HSE predicts that a neutral Si vacancy defect (Vac(Si)) (site 6 of 7) in ordered Ge0.0625Si0.9375 (#146) (32-atom simulation cell, Si-rich chemical potentials) (remark: doubtful: it includes the strain energy of another functional's geometry) has a ΔEf of 2.6 eV.
MS-PBEl gives a neutral Al interstitial in InAlP2 (Aem2) (32-atom cell, from the pure elements) (remark: doubtful: it includes the strain energy of another functional's geometry) a ΔEf of 3.9 eV.
GGA-PBEsol gives neutral interstitial Al (Al(i)) in LiAlSi2O6 (#21) (40-atom host supercell, chemical potentials taken from the elemental phases) a ΔEf of 3.9 eV.
HSE gives a neutral Ti vacancy defect (Vac(Ti)) in Ti4TaN4 (#87) (36-atom host supercell, chemical potentials taken from the elemental phases) (remark: doubtful: it includes the strain energy of another functional's geometry) a ΔEf of 3.9 eV.